DFT results

With r2SCAN+rVV10, we obtain for hexagonal titanium monoxide in P-6m2 a density of states within about 0.2 eV of the Fermi level of 0.029 states/eV per atom. Calculations on Ti3Mo3Ge2Si in P-62m with r2SCAN+SOC yield a density of states within about 0.2 eV of the Fermi level of 0.746 states/eV per atom. Calculations on D1a MoNi4 (+3% (001) biaxial strain, out-of-plane dimension fixed) with HSE06 yield a density of states within about 0.2 eV of the Fermi level of 0.606 states/eV per atom, an energy relative to the unstrained cell of 29.82 meV/atom and a mean in-plane stress, positive in tension of 13.14 GPa. With HISS, we obtain for orthorhombic trititanium aluminide in Pmmn a density of states within about 0.2 eV of the Fermi level of 0.482 states/eV per atom. With r2SCAN, we obtain for hexagonal W2Mo3N5 in P-6m2 a density of states within about 0.2 eV of the Fermi level of 0.568 states/eV per atom. Calculations on cubic Zr3Zn in Pm-3n with r2SCAN yield a density of states within about 0.2 eV of the Fermi level of 0.857 states/eV per atom. With HSE06, we obtain for orthorhombic BaPtAu4 in Cmmm (under 1 GPa pressure) a density of states within about 0.2 eV of the Fermi level of 0.257 states/eV per atom. With vdW-DF3-opt1, we obtain for IrRh3 in Pm-3m a density of states within about 0.2 eV of the Fermi level of 1.268 states/eV per atom and a mean Fermi velocity of 4.952 10⁵ m/s.